We ran WC on a freestanding sheet of GeSb2Te4 (remark: doubtful) and found that its ionization potential is 4.4 eV. When the (11-20) surface of CdHgSSe [R3m] (4.2 Å film) is calculated with r2SCAN, the surface energy per unit area is 0.2 J/m^2.